{"compound": "CeAgAs2", "space_group": "P4/nmm", "system": "(100) surface, 6.1 Å film", "method": "DFT (LDA)", "work function [eV]": 4.15}
{"compound": "PdBaGe3", "space_group": "I4mm, no. 107", "system": "(100)-oriented surface, 4.5 Å thick film", "method": "DFT (r2SCAN)", "work function [eV]": 3.67}
{"compound": "Cu4CaP2", "space_group": "P42/mnm, no. 136", "system": "(001)-oriented surface, 7.5 Å thick film", "method": "SOGGA", "work function [eV]": 4.30}
{"compound": "Y2InSn2", "space_group": "P4/mbm", "system": "(100) surface, 11.6 Å film", "method": "DFT (r2SCAN)", "work function [eV]": 3.36}
{"compound": "Ag2BaBSe4", "space_group": "I-42m, no. 121", "system": "(100)-oriented surface, 13.6 Å thick film", "method": "DFT-PBEsol", "work function [eV]": 5.11}
{"compound": "Mg2YAu2", "space_group": "I4/mmm", "system": "(100) surface, 6.1 Å film", "method": "hybrid DFT (HSE06)", "work function [eV]": 3.62}
{"compound": "Sn3La6O2", "space_group": "I4/mmm, no. 139", "system": "(101)-oriented surface, 14.3 Å thick film", "method": "r2SCAN+D3(BJ)", "work function [eV]": 2.11}
{"compound": "Al2ZnPt3Zr3", "system": "(010)-oriented film, ~12 Å thick ({10-10} of the parent hexagonal lattice), outermost Pt replaced by Ni", "method": "DFT (r2SCAN)", "work function [eV]": 3.84}
{"compound": "PtCu", "space_group": "I41/amd", "system": "(001) surface, 3.8 Å film", "method": "DFT-PBEsol", "work function [eV]": 5.45}
{"compound": "Sr2PdCuAs4", "system": "(110) film, about 8 Å thick (on the ordered crystal's own axes), with Co for the outermost Pd", "method": "DFT (r2SCAN)", "work function [eV]": 3.74}
{"compound": "Rh5Ti", "space_group": "Cmmm, no. 65", "system": "(100)-oriented surface, 7.6 Å thick film", "method": "DFT (LDA)", "work function [eV]": 4.78}
{"compound": "MgMnPd6", "space_group": "I4mm", "system": "(100) surface, 9.7 Å film", "method": "hybrid DFT (HSE06)", "work function [eV]": 4.62}
{"compound": "Sn2Ir2Mg", "space_group": "P-3m1, no. 164", "system": "(11-20)-oriented surface, 8.9 Å thick film", "method": "TM", "work function [eV]": 4.35}
{"compound": "AlGaZn2Ca", "system": "(100)-oriented film, t_film ≈ 10 Å, surface ∥ parent {100}_tet, In replacing the outermost Al", "method": "DFT-PBEsol", "work function [eV]": 4.05}
{"compound": "VTi3C2N2", "space_group": "C2/m, no. 12", "system": "(010)-oriented surface, 4.5 Å thick film", "method": "DFT-PBEsol", "work function [eV]": 3.80}
{"compound": "NiPt2Ru3", "space_group": "P3m1, no. 156", "system": "(11-20)-oriented surface, 5.4 Å thick film", "method": "hybrid DFT (HSE06)", "work function [eV]": 4.77}
{"compound": "Sc3GeN", "space_group": "P4/mbm, no. 127", "system": "(100)-oriented surface, 9.1 Å thick film", "method": "DFT (r2SCAN)", "work function [eV]": 2.59}
{"compound": "MoVC", "space_group": "P3m1, no. 156", "system": "(11-20)-oriented surface, 4.4 Å thick film", "method": "DFT (r2SCAN)", "work function [eV]": 3.91}
{"compound": "In5Ag4", "space_group": "C2/m, no. 12", "system": "(100)-oriented surface, 10.0 Å thick film", "method": "v2-sregTM", "work function [eV]": 4.13}
{"compound": "Al3CoRu2", "space_group": "P4/nmm, no. 129", "system": "(100)-oriented surface, 8.3 Å thick film", "method": "hybrid DFT (HSE06)", "work function [eV]": 4.79}
{"compound": "rocksalt scandium monoselenide", "space_group": "Fm-3m, no. 225", "system": "(110)-oriented surface, 3.8 Å thick film", "method": "BEEF-vdW", "work function [eV]": 3.38}
{"compound": "AgPd8Fe2", "system": "(100)-oriented film, around 13 Å in thickness, indices relative to the ordered structure's axes", "method": "hybrid DFT (HSE06)", "work function [eV]": 4.35}
{"compound": "FeTaGe", "space_group": "P-62m, no. 189", "system": "(10-10)-oriented surface, 5.4 Å thick film", "method": "DFT-PBEsol", "work function [eV]": 4.22}
{"compound": "SrCuSn2", "space_group": "Cmcm", "system": "(001) surface, 4.5 Å film", "method": "HSEsol", "work function [eV]": 3.89}
{"compound": "K2NaZnF6", "system": "(110) film, about 9 Å thick, with Br for the outermost F", "method": "PBEsol+D3(BJ)", "remark": "doubtful", "work function [eV]": 6.42}
{"compound": "UReB4", "space_group": "Cmmm", "system": "(010) surface, 4.6 Å film", "method": "MS1", "work function [eV]": 3.22}
{"compound": "Zn4LaMg2", "space_group": "I4/mmm, no. 139", "system": "(100)-oriented surface, 3.5 Å thick film", "method": "BEEF-vdW", "work function [eV]": 4.06}
{"compound": "Ni7Pt2Co2", "space_group": "C2/m, no. 12", "system": "(110)-oriented surface, 9.7 Å thick film", "method": "hybrid DFT (HSE06)", "work function [eV]": 4.15}
{"compound": "NiMn2Cr", "space_group": "P4/mmm, no. 123", "system": "(110)-oriented surface, 4.1 Å thick film", "method": "DFT-PBEsol", "remark": "doubtful", "work function [eV]": 4.73}
{"compound": "CeNaSe2", "space_group": "R-3m, no. 166", "system": "(11-20)-oriented surface, 12.7 Å thick film", "method": "DFT-PBEsol", "work function [eV]": 2.98}
{"compound": "IrAl3", "space_group": "P63/mmc", "system": "(0001) surface, 7.7 Å film", "method": "hybrid DFT (HSE06)", "work function [eV]": 3.35}
{"compound": "Ta5W4", "space_group": "I4/mmm", "system": "(110) surface, 6.8 Å film", "method": "DFT-PBEsol", "work function [eV]": 4.85}